First-principles data

crystal; system; functional; remark; result
otherwise H-terminated Si(001)-(2×1); "reaction Ge2H6(g) → Ge2H5* + H* (dissociative adsorption; Ge2H5 goes to the Ge atom and H to the Si atom) at the two atoms of one dimer (bare Si and bare Ge), 2.36 nm² supercell"; transition-state theory on HSE06-D3(BJ)//r2SCAN+rVV10; r2SCAN+rVV10 missed its lab check on barriers; "common logarithm of the barrier-crossing frequency per free site, in s⁻¹, from the gas at 1 Torr and 400 °C 3.9; common logarithm of the barrier-crossing frequency per free site, in s⁻¹, from the gas at 1 Torr and 600 °C 3.4; common logarithm of the barrier-crossing frequency per free site, in s⁻¹, from the gas at 1 Torr and 800 °C 3.1; common logarithm of the barrier-crossing frequency per free site, in s⁻¹, from the gas at 1 Torr and 1000 °C 2.9; log10 k (s⁻¹) for barrier crossing from the adsorbed state, 400 °C 10.1; log10 k (s⁻¹) for barrier crossing from the adsorbed state, 600 °C 10.6"
amorphous SiO2 with 4.1 OH per nm²; reaction O-H* + SiMe3Cl → O-SiMe2Cl* + CH4 (first ligand exchange), 1.45 nm² cell; transition-state theory on r2SCAN+rVV10; "this method missed its lab check on barriers; one patch of a glass that a learned potential made"; "common logarithm of the barrier-crossing frequency per free site, in s⁻¹, from the gas at 1 Torr and 100 °C -15.2; common logarithm of the barrier-crossing frequency per free site, in s⁻¹, from the gas at 1 Torr and 200 °C -12.0; common logarithm of the barrier-crossing frequency per free site, in s⁻¹, from the gas at 1 Torr and 300 °C -9.8; common logarithm of the barrier-crossing frequency per free site, in s⁻¹, from the gas at 1 Torr and 400 °C -8.3; log10 k (s⁻¹) for barrier crossing from the adsorbed state, 100 °C -14.3; log10 k (s⁻¹) for barrier crossing from the adsorbed state, 200 °C -8.8"
hydrogen-passivated silicon (001) 2×1 surface having SB steps with rebonded edge atoms; "reaction Si2H6(g) + H* → Si2H5* + H2(g) (exchange with a surface group; the molecule's Si atom gives one of its own H atoms to the leaving group, and takes the surface's) at a surface Si atom that is rebonded to a step, 4.73 nm² supercell"; transition-state theory on ωB97M-V//r2SCAN+rVV10 with a CCSD(T) cluster correction; not checked against measurements; "common logarithm of the barrier-crossing frequency per free site, in s⁻¹, from the gas at 1 Torr and 400 °C -10.5; common logarithm of the barrier-crossing frequency per free site, in s⁻¹, from the gas at 1 Torr and 600 °C -7.1; common logarithm of the barrier-crossing frequency per free site, in s⁻¹, from the gas at 1 Torr and 800 °C -5.0; common logarithm of the barrier-crossing frequency per free site, in s⁻¹, from the gas at 1 Torr and 1000 °C -3.5; log10 k (s⁻¹) for barrier crossing from the adsorbed state, 400 °C -3.5; log10 k (s⁻¹) for barrier crossing from the adsorbed state, 600 °C 0.5"
β-Si3N4(0001) (NH2: 6.0/nm², NH: 6.0/nm²); reaction N-H* + SiH3(NMe2) → N-SiH3* + HNMe2 (first ligand exchange), cell area 1.50 nm²; transition-state theory on HSE06-D3(BJ)//r2SCAN+rVV10 with a CCSD(T) cluster correction; r2SCAN+rVV10 missed its lab check on barriers; "common logarithm of the reaction rate in s⁻¹ per open site under 1 Torr of reactant gas at 100 °C -10.6; common logarithm of the reaction rate in s⁻¹ per open site under 1 Torr of reactant gas at 200 °C -8.3; common logarithm of the reaction rate in s⁻¹ per open site under 1 Torr of reactant gas at 300 °C -6.8; common logarithm of the reaction rate in s⁻¹ per open site under 1 Torr of reactant gas at 400 °C -5.7; log10 k for the surface reaction of the adsorbed reactant (k in s⁻¹, 100 °C) -3.9; log10 k for the surface reaction of the adsorbed reactant (k in s⁻¹, 200 °C) -0.6"
otherwise hydrogen-covered 4H-SiC(11-20); reaction H(g) + Cl* → HCl(g) (abstraction by a radical) at a surface Si atom, neighbouring C capped by H, 1.07 nm² simulation cell; transition-state theory on ωB97M-V//r2SCAN+rVV10 with a CCSD(T) cluster correction; r2SCAN+rVV10 missed its lab check on barriers; "common logarithm of the barrier-crossing frequency per free site, in s⁻¹, from the gas at 1 Torr and 1100 °C 2.5; common logarithm of the barrier-crossing frequency per free site, in s⁻¹, from the gas at 1 Torr and 1350 °C 3.0; common logarithm of the barrier-crossing frequency per free site, in s⁻¹, from the gas at 1 Torr and 1600 °C 3.4"
hydroxylated anatase TiO2(001), with 4.7 terminal OH per nm²; etch step HCl(g) → Cl (on 1 Ti) + H (on 1 O) (HCl splitting its H-Cl bond, starting over Ti and O), 1.28 nm² cell; transition-state theory on r2SCAN+rVV10; not checked against measurements; "log10 of the gas-surface reaction rate per open site in s⁻¹ at 1 Torr and 25 °C, gas phase as the initial state 4.8; log10 of the gas-surface reaction rate per open site in s⁻¹ at 1 Torr and 250 °C, gas phase as the initial state 4.0; log10 of the gas-surface reaction rate per open site in s⁻¹ at 1 Torr and 600 °C, gas phase as the initial state 3.7; log10 k (k in s⁻¹) at 25 °C, starting from the adsorbed state 9.9; log10 k (k in s⁻¹) at 250 °C, starting from the adsorbed state 10.8; log10 k (k in s⁻¹) at 600 °C, starting from the adsorbed state 11.3"
otherwise H-passivated Ge(110) surface; reaction GeCl4(g) → GeCl3* + Cl* (dissociative adsorption) at two bonded surface atoms (bare Ge and bare Ge), 1.36 nm² supercell; transition-state theory on RPBE//r2SCAN+rVV10; r2SCAN+rVV10 missed its lab check on barriers; "common logarithm of the barrier-crossing frequency per free site, in s⁻¹, from the gas at 1 Torr and 300 °C -5.4; common logarithm of the barrier-crossing frequency per free site, in s⁻¹, from the gas at 1 Torr and 400 °C -4.4; common logarithm of the barrier-crossing frequency per free site, in s⁻¹, from the gas at 1 Torr and 500 °C -3.6"
AlN(10-10) surface with one NH2 bonded to each topmost Al atom and one H to each topmost N atom; "reaction N-AlMeCl* + NH2 → N-AlCl(CH2)* + NH3 (hydrogen abstraction by a radical; following N-H* + AlMe2Cl → N-AlMeCl* + CH4; the grafted Al is bonded to one N and one NH2 of the surface), cell area 0.93 nm²"; transition-state theory on RPBE//r2SCAN+rVV10; not checked against measurements; "common logarithm of the reaction rate in s⁻¹ per open site under 1 Torr of reactant gas at 100 °C 1.1; common logarithm of the reaction rate in s⁻¹ per open site under 1 Torr of reactant gas at 200 °C 1.4; common logarithm of the reaction rate in s⁻¹ per open site under 1 Torr of reactant gas at 300 °C 1.7; common logarithm of the reaction rate in s⁻¹ per open site under 1 Torr of reactant gas at 400 °C 1.9"
glassy HfF4; ligand transfer F* + SiHCl(CH3)2 → Cl* + SiHF(CH3)2, which hands Cl to a top Hf atom (originally bonded to 6 F), 1.39 nm² supercell; transition-state theory on rev-vdW-DF2//r2SCAN+rVV10; "r2SCAN+rVV10 missed its lab check on barriers; one site of one small amorphous model"; "log10 of the gas-surface reaction rate per open site in s⁻¹ at 1 Torr and 150 °C, gas phase as the initial state 0.6; log10 of the gas-surface reaction rate per open site in s⁻¹ at 1 Torr and 250 °C, gas phase as the initial state 0.5; log10 of the gas-surface reaction rate per open site in s⁻¹ at 1 Torr and 350 °C, gas phase as the initial state 0.5; log10 k (k in s⁻¹) at 150 °C, starting from the adsorbed state 5.8; log10 k (k in s⁻¹) at 250 °C, starting from the adsorbed state 7.1; log10 k (k in s⁻¹) at 350 °C, starting from the adsorbed state 8.0"
2×1-reconstructed clean Ge(001); "reaction GeH4(g) → GeH3* + H* (dissociative adsorption; GeH3 goes to the Ge atom and H to the Ga atom) at the two atoms of one dimer (bare Ge and bare Ga), 2.56 nm² supercell"; transition-state theory on r2SCAN+rVV10; "this method missed its lab check on barriers; a lower path may exist"; "common logarithm of the barrier-crossing frequency per free site, in s⁻¹, from the gas at 1 Torr and 300 °C -1.0; common logarithm of the barrier-crossing frequency per free site, in s⁻¹, from the gas at 1 Torr and 400 °C -0.3; common logarithm of the barrier-crossing frequency per free site, in s⁻¹, from the gas at 1 Torr and 500 °C 0.2; log10 k (s⁻¹) for barrier crossing from the adsorbed state, 300 °C 5.1; log10 k (s⁻¹) for barrier crossing from the adsorbed state, 400 °C 6.1; log10 k (s⁻¹) for barrier crossing from the adsorbed state, 500 °C 6.9"
hydroxylated monoclinic ZrO2(-111) with 4.5×10¹⁴ cm⁻² bridging OH groups; "reaction O-Zr(C5H5)(NMe2)2* + H2O → O-Zr(C5H5)(NMe2)(OH)* + HNMe2 (co-reactant's ligand exchange; following O-H* + ZrCp(NMe2)3 → O-Zr(C5H5)(NMe2)2* + HNMe2; the grafted Zr is bonded to two O of the surface), 1.33 nm² supercell"; transition-state theory on rev-vdW-DF2//r2SCAN+rVV10; "r2SCAN+rVV10 missed its lab check on barriers; a higher saddle may lie on the way; the barrier may be largely the molecule's release from another site"; "common logarithm of the barrier-crossing frequency per free site, in s⁻¹, from the gas at 1 Torr and 200 °C -4.8; common logarithm of the barrier-crossing frequency per free site, in s⁻¹, from the gas at 1 Torr and 300 °C -3.7; common logarithm of the barrier-crossing frequency per free site, in s⁻¹, from the gas at 1 Torr and 400 °C -2.9; log10 k (s⁻¹) for barrier crossing from the adsorbed state, 100 °C -8.4; log10 k (s⁻¹) for barrier crossing from the adsorbed state, 200 °C -4.0; log10 k (s⁻¹) for barrier crossing from the adsorbed state, 300 °C -1.1"
otherwise H-covered GaN(0001); "reaction NH3(g) + CH3* → NH2* + CH4(g) (exchange with a surface group; the molecule's H atom bonds to the surface group's C atom, and the rest of the molecule stays on the surface) at a surface In atom next to Ga, H on three top atoms in four, a neighbouring Ga bears H, 1.05 nm² cell"; transition-state theory on HSE06-D3(BJ)//r2SCAN+rVV10; not checked against measurements; "common logarithm of the barrier-crossing frequency per free site, in s⁻¹, from the gas at 1 Torr and 700 °C 3.6; common logarithm of the barrier-crossing frequency per free site, in s⁻¹, from the gas at 1 Torr and 900 °C 3.3; common logarithm of the barrier-crossing frequency per free site, in s⁻¹, from the gas at 1 Torr and 1100 °C 3.2; log10 k (s⁻¹) for barrier crossing from the adsorbed state, 700 °C 5.6; log10 k (s⁻¹) for barrier crossing from the adsorbed state, 900 °C 6.8; log10 k (s⁻¹) for barrier crossing from the adsorbed state, 1100 °C 7.7"
bare wurtzite ZnO(10-10); etch step CF4(g) → CF3 (on 1 O) + F (on 2 Zn) (CF4 breaking its C-F bond), 1.34 nm² cell; transition-state theory on rev-vdW-DF2//r2SCAN+rVV10; not checked against measurements; "log10 of the elementary-step rate per free surface site in s⁻¹ from the gas at p = 1 Torr and T = 25 °C -28.6; log10 of the elementary-step rate per free surface site in s⁻¹ from the gas at p = 1 Torr and T = 250 °C -15.4; log10 of the elementary-step rate per free surface site in s⁻¹ from the gas at p = 1 Torr and T = 600 °C -8.1; log₁₀ of the surface reaction rate constant k (s⁻¹) from the adsorbed state at 25 °C -21.4; log₁₀ of the surface reaction rate constant k (s⁻¹) from the adsorbed state at 250 °C -7.1"